Computed values

| Compound | Functional | Remark | Δ_rE for separately adsorbed species [eV] |
|---|---|---|---|
| H scission step BH2OC(CF3)(CHC(CF3)(O))* → BHOC(CF3)(CHC(CF3)(O))* + H* on the (100) facet of Ir | r2SCAN+rVV10//rev-vdW-DF2 | not checked against measurements; a lower, chelated state may have been missed | -1.53 |